r2SCAN predicts that the (100) surface of PtNiGeSi in Pmn21 (10.7 Å film) has a surface formation energy of 1.58 J m-2.

PBEsol predicts that a (110)-oriented zinc-blende AlP surface in F-43m (7.7-Å-thick slab) has a surface formation energy of 0.98 J m-2.

revPBE predicts that a (0001)-oriented corundum-type Ti2O3 surface in R-3c (9.3-Å-thick slab) (remark: doubtful: it includes the strain energy of another functional's geometry) has a surface formation energy of 1.48 J m-2.

CHGNet 0.3.0 (machine-learned potential) predicts that a (100)-oriented In3P2Sb surface in Imm2 (8.6-Å-thick slab) has a surface formation energy of 0.16 J m-2.

PW91 gives the (010) surface of SnGeO4 in Cmmm (6.6 Å film) (remark: doubtful: it includes the strain energy of another functional's geometry) a surface formation energy of 0.82 J m-2.

PBEsol gives a (10-10)-oriented AgLiCl2 surface in R-3m (6.4-Å-thick slab) a surface formation energy of 0.28 J m-2.

LDA gives a (010)-oriented GeSe2O6 surface in P21/c (7.0-Å-thick slab) (remark: doubtful: it includes the strain energy of another functional's geometry) a surface formation energy of 0.92 J m-2.

PBEsol gives a (11-20)-oriented AlGaN2 surface in P3m1 (4.7-Å-thick slab) a surface formation energy of 2.22 J m-2.

PBEsol predicts that a (11-20)-oriented Ti2CS MAX phase surface (6.3-Å-thick slab) has a surface formation energy of 2.55 J m-2.

PBEsol predicts that a (010)-oriented ZrTiO4 surface in P21/m (3.8-Å-thick slab) has a surface formation energy of 0.46 J m-2.

PBE predicts that a (100)-oriented HgIn2 surface in I4/mmm (5.1-Å-thick slab) (remark: doubtful: it includes the strain energy of another functional's geometry) has a surface formation energy of 0.50 J m-2.

r2SCAN gives a (001)-oriented fcc Ti surface (10.1-Å-thick slab) a surface formation energy of 1.75 J m-2. When Ti (phase not stated) is measured, the mean surface energy is 1.69 J/m² (at melting point).

r2SCAN gives a (11-20)-oriented Al2NP surface in P3m1 (3.5-Å-thick slab) (remark: doubtful: it includes the strain energy of another functional's geometry) a surface formation energy of 0.44 J m-2.

PBE predicts that the (001) surface of RuRh in C2/m (4.6 Å film) has a surface formation energy of 2.53 J m-2.

PBE predicts that a (11-20)-oriented Ba2ScCAs surface in P-6m2 (8.3-Å-thick slab) has a surface formation energy of 0.17 J m-2.

PET-OMat-S (machine-learned potential) gives the (11-20) surface of Mg2CdZn2S5 in R3m (7.9 Å film) a surface formation energy of 0.40 J m-2.

RPBE gives a (101)-oriented SrCu2As2 surface in I4/mmm (7.7-Å-thick slab) (remark: doubtful: it includes the strain energy of another functional's geometry) a surface formation energy of 0.56 J m-2.

r2SCAN gives a (110)-oriented TiVGe2Si2 surface in F222 (6.3-Å-thick slab) (remark: doubtful: it includes the strain energy of another functional's geometry) a surface formation energy of 1.58 J m-2.

PBE predicts that a (11-20)-oriented CoAuIn4 surface in R-3m (6.8-Å-thick slab) has a surface formation energy of 0.71 J m-2.

rigid-ion Morse (force field) predicts that a (010)-oriented TiSiO4 surface in Cmmm (6.2-Å-thick slab) has a surface formation energy of 1.53 J m-2.

PET-MAD-S 1.6 (machine-learned potential) gives a (100)-oriented CuInF4 surface in C2/m (13.7-Å-thick slab) a surface formation energy of 0.96 J m-2.

WC predicts that the (001) surface of FeB-type TiSi in Pnma (10.0 Å film) (remark: doubtful: it includes the strain energy of another functional's geometry) has a surface formation energy of 2.64 J m-2.

PBEsol predicts that the (010) facet of diaspore (HAlO2) in Pnma (5.7-Å-thick slab) has a surface formation energy of 1.56 J m-2. Experiment gives HAlO2 (boehmite, Cmcm) a mean surface energy of 0.5 J/m².

r2SCAN gives a (010)-oriented Ti2HfCN2 surface in Imm2 (8.7-Å-thick slab) a surface formation energy of 1.59 J m-2.

revPBE predicts that a (010)-oriented MgZn2O3 surface in Imm2 (19.4-Å-thick slab) (remark: doubtful: it includes the strain energy of another functional's geometry) has a surface formation energy of 0.83 J m-2.

PET-OMAD-S (machine-learned potential) predicts that the (10-10) surface of TaN in P-62m (12.1 Å film) has a surface formation energy of 2.49 J m-2.

r2SCAN gives the (11-20) surface of ScInN2 in P3m1 (5.3 Å film) a surface formation energy of 1.66 J m-2.

PBE gives a (110)-oriented NbS2 surface in P42/mnm (8.5-Å-thick slab) (remark: doubtful: it includes the strain energy of another functional's geometry) a surface formation energy of 0.26 J m-2.

PBEsol predicts that a (11-20)-oriented AgIn surface in P-6m2 (9.5-Å-thick slab) has a surface formation energy of 0.54 J m-2.

MACE-MPA-0 (machine-learned potential) predicts that a (11-20)-oriented MgInAlO4 surface in R3m (6.6-Å-thick slab) has a surface formation energy of 1.07 J m-2.

EAM (force field) gives a (100)-oriented Ni2Cu3 surface in C2/m (3.6-Å-thick slab) a surface formation energy of 2.76 J m-2.

PBEsol predicts that a (11-20)-oriented CoAgAl surface in P3m1 (5.6-Å-thick slab) (remark: doubtful: it includes the strain energy of another functional's geometry) has a surface formation energy of 1.59 J m-2.